- the gas-phase reaction HfH3 → HfH2 + H: a collision-limit estimate on CCSD(T)//PBE0-D3(BJ) (remark: not checked against measurements) log10 of an upper bound on the high-pressure rate constant in s⁻¹ (200 °C) -17.4, log10 of an upper bound on the high-pressure rate constant in s⁻¹ (300 °C) -11.6, log10 of an upper bound on the high-pressure rate constant in s⁻¹ (400 °C) -7.6
- (-111)-oriented monoclinic HfO2 after surface hydroxylation (2.3 × 10¹⁴ terminal and 2.3 × 10¹⁴ bridging OH groups/cm²), surface O atom (bonded to H and 2 Hf; 0.3 Å below the adsorbate-free surface's top heavy atom) beside intact adsorbed CO, coverage 0.76 per nm²: r2SCAN ΔSCF on r2SCAN+rVV10 geometries (remark: its lab check passed, but had no case like this) core-level O 1s binding energy (from the vacuum level of the adsorbate-free surface, calibrated to one measured line) 536.35 eV, core-level O 1s binding-energy shift (relative to the substrate's own line) 1.15 eV, initial-state part of the O 1s shift (relative to the substrate's own line) 0.17 eV, final-state (screening) part of the O 1s shift (relative to the substrate's own line) 0.98 eV
- regular Si-Si bond with added H near the interface of nitrided SiO2 on Si(001), 1.2 Å into the Si from interface 1: HISS (remark: one site in one model; not checked against measurements) binding energy (positive if bound) relative to a free H atom (Fermi level at the VBM of Si) 2.52 eV, binding energy (positive if bound) relative to a free H atom (Fermi level at mid-gap of Si) 1.82 eV, binding energy (positive if bound) relative to a free H atom (Fermi level at the CBM of Si) 1.75 eV
- fluorinated α-Al2O3(0001), with 10.2 F per nm², reaction AlI3* → Al vacancy + AlI3(g) at a top Al atom (originally bonded to 3 F and 3 O), in a rebuilt form of the surface, 1.37 nm² cell: r2SCAN+rVV10 (remark: not checked against measurements; a state may be metastable; the starting site has a lower form; the surface has many rebuilt forms, and lower ones may exist) desorption energy of the etch product 3.47 eV
- H-terminated Ge(111) (one H per surface Ge atom), etch step (*Ge)SiI3 + HF(g) + H2O(g) → *GeH + H2O(g) + SiI3F(g) (HF breaking the last Si-Ge back bond, with H2O as the proton's relay), 1.25 nm² cell: rev-vdW-DF2//r2SCAN+rVV10 (remark: not checked against measurements) co-adsorption energy of both molecules before reaction (negative if bound) -0.79 eV, reaction energy (from the separated reactants to the separated products) -0.42 eV, reaction energy (from the separated reactants to the adsorbed products, before desorption) -0.97 eV, desorption energy of both gaseous products 0.54 eV
- C/bcc-Mo(100) (8.2 atoms nm⁻², randomly deposited, then annealed), mean of 2 samples, 159 Å² surface cell: r2SCAN + Boltzmann transport (remark: this method missed its lab check; the bare face reconstructs in this cell) diffuseness 1 - p of electron scattering (share of drift momentum lost, 0 if specular) 0.758, added resistivity times thickness per surface of a thick film 9.70 μΩ cm nm
- zircon (ZrSiO4), diffusion of interstitial As, path: the lowest for long-range travel along one line, charge -1: HSE (remark: not checked against measurements) migration barrier 0.61 eV
- bare Pnma-NiSi(010) (shortest cell edge along b), C atom (in C2H5; bonded to 2 H and C, and to Si of the surface) of reacted ZnEt2 (split into C2H5Zn (on Ni and Si) and C2H5 (on Si)), coverage 0.44 per nm²: RPBE ΔSCF on r2SCAN+rVV10 geometries (remark: not checked against measurements; the thin slab distorts; the surface is metastable, as it has a lower form; other products may be lower) core-level C 1s binding-energy shift (relative to C bonded to 2 H, C and Zn in gaseous ZnEt2, after adding the adsorbate-free surface's work function) -1.18 eV
- pristine Cu(100), HfCl4 adsorbed on a full inhibitor layer of (dimethylamino)trimethylsilane (bound by SiMe3(NMe2) → SiC5H14N* + ½ H2; 2.0 per nm²), less one molecule per cell,, 1.01 nm² cell: transition-state theory on rev-vdW-DF2//r2SCAN+rVV10 (remark: not checked against measurements; with estimated vibrations) Arrhenius activation energy of molecular desorption (250 °C) 1.26 eV, log10 of the rate constant of molecular desorption in s⁻¹ (150 °C) 1.7, log10 of the rate constant of molecular desorption in s⁻¹ (250 °C) 4.5, log10 of the rate constant of molecular desorption in s⁻¹ (350 °C) 6.5
- the gas-phase ion-pair formation e⁻ + guan → (CH3)2CHNCNCH(CH3)2⁺ + NMe2⁻ + e⁻, parent molecule: the neutral radical of the N,N'-diisopropyl-2-dimethylamidoguanidinato ligand: r2SCAN-D4//ωB97X-D3(BJ) (remark: not checked against measurements) thermochemical threshold energy at 0 K 8.35 eV
- 3C-SiC (space group F-43m) with 1.56% of the C atoms replaced by Sb (7.6×10²⁰ cm⁻³), periodic array of neutral dopants, at the undoped r2SCAN lattice, no spin-orbit coupling: LAK on r2SCAN geometries (remark: not checked against measurements; the Fermi level is uncertain) Fermi level above the conduction band edge 0.325 eV
- polycrystalline fluorite NiSi2 interconnect line with a 1 nm nonconducting liner, trench twice as deep as wide, 295 K, diffuse walls, grains as long as the conductor is wide: LAK + a Boltzmann-Landauer line model (remark: not checked against measurements; some of the line model's inputs missed their lab checks; the grain boundaries' resistance may not be converged) resistance per length (8 nm wide trench) 11600 Ω/μm, resistance per length (10 nm wide trench) 5370 Ω/μm, resistance per length (15 nm wide trench) 1470 Ω/μm, resistance per length (20 nm wide trench) 624 Ω/μm, resistance per length (50 nm wide trench) 52.1 Ω/μm, resistance per length (12 nm wide trench) 2960 Ω/μm
- gas-phase reaction BiH2Cl → BiH + HCl: ωB97M-V//PBE0-D3(BJ) (remark: not checked against measurements; spin-orbit coupling is treated only roughly) reaction enthalpy at 298 K 70.5 kJ/mol, Gibbs energy of reaction at 298 K and 1 bar 37 kJ/mol, Gibbs energy of reaction at 500 K and 1 bar 14 kJ/mol, Gibbs energy of reaction at 700 K and 1 bar -9 kJ/mol
- wurtzite AlN with Mg on 25% of the cation sites and Ti on 25% of the cation sites, stress-free, one quasi-random Al24Mg12Ti12N48 cell: r2SCAN+rVV10 effective coordination number of Al 3.9, mean bond length of Al 1.897 Å, effective coordination number of Mg 3.9, mean bond length of Mg 2.062 Å, effective coordination number of Ti 3.8, mean bond length of Ti 1.915 Å
- wurtzite AlN co-doped with B (16.7% of cation sites) and Lu (16.7% of cation sites), stress-free, one quasi-random Al32B8Lu8N48 cell: r2SCAN+rVV10 (remark: this method missed its lab check) electromechanical coupling kt² 7.7 %
- sinoite (disilicon dinitride oxide), Ti_{Si}, charge -1, spin 1/2, about C1 symmetry, nucleus: N with 2 Si at 1.67 Å and 1 Ti at 1.97 Å, 1.97 Å from the atom with the most spin: HSE isotropic ¹⁴N hyperfine coupling a -5.27 MHz, axial ¹⁴N hyperfine coupling b (A∥ = a + 2b) 0.89 MHz, quadrupole coupling eQVzz/h of ¹⁴N 1.11 MHz, field-gradient asymmetry η 0.13, net spin on the atom (in its Voronoi cell) 0.024 electrons, net s spin on the atom (in its PAW sphere) -0.002 electrons